First-principles data

Crystal	Space group	Functional	B_0 [GPa]
ScP3O9	P-1	DFT-r2SCAN	21
Zr5Ga3C	P6_3/mcm, hexagonal	DFT-r2SCAN	119
CrP2O7	P2_1, monoclinic	r2SCAN+U+rVV10	69
Ca2ScSbO6	P21/c	r2SCAN+rVV10	167
hexagonal zinc indium sulfide	P-3m1, trigonal	r2SCAN+rVV10	39
Sc5As2Te	Pnma	r2SCAN+rVV10	86
Pt5Ge	C2/m, monoclinic	DFT-r2SCAN	237
AuMo7Se16	P1, triclinic	r2SCAN+rVV10	44
MgV3O8	P2_1/c, monoclinic	r2SCAN+U	104
Nb3Mo5	Im-3m, cubic	DFT-r2SCAN	239
olivine-type Ca2SiSe4	-	r2SCAN+rVV10	40
TbBiCl6	Amm2, orthorhombic	r2SCAN+rVV10	31
La5InSe4	I4/m	DFT-PBEsol	68
Ba12Ru3VO28	P1, triclinic	DFT-r2SCAN	71
K2Pb2O3	I213	DFT-r2SCAN	24
Hf2Si	I4/mcm	DFT (LDA)	156